Simulation summary

| Compound | Space group | System | Theory | Theoretical lowest direct bandgap [eV] |
|---|---|---|---|---|
| In4SiO8 | C2/m | in the Y4SiO8 lattice | DFT (PBEsol) | 0.965 |